{"compound": "O2 Pb1 Rb1", "space_group": "R-3m, #166", "method": "r²SCAN", "energy of formation [eV/atom]": -1.19}
{"compound": "lanthanum digermanide", "space_group": "P6/mmm, #191", "method": "PBE", "net moment [μB/atom]": 0.00}